Al-doped polar orthorhombic ZrO2 (Pca2₁) with Al on 6.25% of cation sites, compensating vacancies on 1.56% of O sites, and the dopants filling adjacent cation planes normal to b in turn, Zr30Al2O63 supercell, zero stress by DFT-LDA (remark: not checked against measurements) -> orientationally averaged ε_∞ 5.34
HfO2 in the tetragonal P42/nmc phase with 3.12% calcium and 6.25% niobium substitution on the cation sublattice, σ = 0, single SQS configuration, Hf29Nb2CaO64 by r²SCAN+rVV10 (remark: not checked against measurements; the tetragonal cell is distorted, and is tetragonal only on average) -> orientationally averaged ε_∞ 4.84
P21/c HfO2 with 6.25% of the cations replaced by Si and 6.25% by Ce, σ = 0, single SQS configuration, Hf28Si2Ce2O64 by HSE06 hybrid DFT (remark: not checked against measurements) -> orientationally averaged ε_∞ 4.25
tetragonal (P42/nmc) ZrO2 with Zn on 3.12% of the cation sites and Mo on 3.12% of the cation sites, stress-free, one quasi-random Zr30ZnMoO64 cell by r²SCAN+rVV10 (remark: not checked against measurements) -> orientationally averaged ε_∞ 5.14
Hf0.5Zr0.5O2:Pb (9.38 cat%) in the monoclinic P21/c phase with compensating V_O on 4.69% of sites, σ = 0, single SQS configuration, Zr15Hf14Pb3O61 by r²SCAN+rVV10 (remark: not checked against measurements) -> orientationally averaged ε_∞ 4.88
tetragonal (P42/nmc) Hf0.5Zr0.5O2 with Sn on 6.25% of the cation sites, stress-free, one quasi-random Hf15Zr15Sn2O64 cell by r2SCAN meta-GGA (remark: not checked against measurements; the tetragonal cell is distorted, and is tetragonal only on average) -> orientationally averaged ε_∞ 4.84
P21/c HfO2 with 12.5% of the cations replaced by Ga and 12.5% by Ta, σ = 0, single SQS configuration, Hf24Ga4Ta4O64 by HSE06 hybrid DFT (remark: not checked against measurements) -> orientationally averaged ε_∞ 4.35
P21/c-phase ZrO2 with 12.5% of cation sites La, 6.25% of cation sites Si and 3.12% of O sites vacant to compensate charge, σ = 0, single SQS configuration, Zr26La4Si2O62 by r²SCAN+rVV10 (remark: not checked against measurements) -> orientationally averaged ε_∞ 4.64
baddeleyite-type (P21/c) Hf0.5Zr0.5O2 with 12.5% P substitution and 3.12% charge-compensating vacancies, both as a share of cation sites, σ = 0, single SQS configuration, Zr14Hf13P4O64 by HSE06 hybrid DFT (remark: not checked against measurements) -> orientationally averaged ε_∞ 4.15
P21/c-phase HfO2 with 12.5% of cation sites Al, 6.25% of cation sites Ce and 3.12% of O sites vacant to compensate charge, σ = 0, single SQS configuration, Hf26Al4Ce2O62 by r2SCAN meta-GGA (remark: not checked against measurements) -> orientationally averaged ε_∞ 4.53
polar orthorhombic (Pca21) Hf0.5Zr0.5O2 with In on 12.5% of the cation sites and Nb on 12.5% of the cation sites, stress-free, one quasi-random Hf12Zr12In4Nb4O64 cell by DFT-LDA (remark: not checked against measurements) -> orientationally averaged ε_∞ 5.54
P42/nmc-phase Hf0.5Zr0.5O2 with 12.5% V cation substitution compensated by vacancies on 3.12% of the cation sites, σ = 0, single SQS configuration, Zr14Hf13V4O64 by HSE06 hybrid DFT (remark: not checked against measurements; the tetragonal cell is distorted, and is tetragonal only on average) -> orientationally averaged ε_∞ 4.64
polar orthorhombic (Pca21) ZrO2 with Ga on 6.25% of the cation sites and Nb on 6.25% of the cation sites, stress-free, one quasi-random Zr28Ga2Nb2O64 cell by r²SCAN+rVV10 (remark: not checked against measurements) -> orientationally averaged ε_∞ 5.10
P42/nmc tetragonal ZrO2, Mg on 3.12% of cation sites, compensating O vacancies on 1.56% of O sites, coherent with the (111) plane of the polar phase at +3% biaxial strain, in its own most stable orientation, one SQS supercell (Zr31MgO63) by DFT-LDA (remark: not checked against measurements; the tetragonal cell is distorted, and is tetragonal only on average) -> orientationally averaged ε_∞ 5.38
P21/c ZrO2 co-doped with 3.12% Al on the cation sublattice and 1.56% F on the anion sublattice, σ = 0, single SQS configuration, Zr31AlO63F by DFT-LDA (remark: not checked against measurements) -> orientationally averaged ε_∞ 5.21
polar orthorhombic (Pca21) HfO2 with Ti on 12.5% of the cation sites, σ = 0, single SQS configuration, Hf28Ti4O64 by r²SCAN+rVV10 (remark: not checked against measurements) -> orientationally averaged ε_∞ 5.01